1. ZnInGaTeS3 (P1): hybrid DFT (HSE06) highest Γ-point phonon frequency of the simulation cell 333.3 1/cm, mixing energy relative to ZnInGaTe4 and ZnInGaS4 in the I-4 structure 23.04 meV per atom
2. LuSeO3F (P21/m, monoclinic): DFT (PBEsol) highest Γ-point phonon frequency of the simulation cell 840.0 1/cm
3. Ga3AlAsSbP2 (Pmm2, orthorhombic): hybrid DFT (HSE06) highest Γ-point phonon frequency of the simulation cell 406.7 1/cm, mixing energy relative to Ga3AlAsSb3 and Ga3AlAsP3 in the Pmm2 structure 30.20 meV per atom
4. PoSe2 (C2/m, monoclinic): optPBE-vdW highest Γ-point phonon frequency of the simulation cell 175.7 1/cm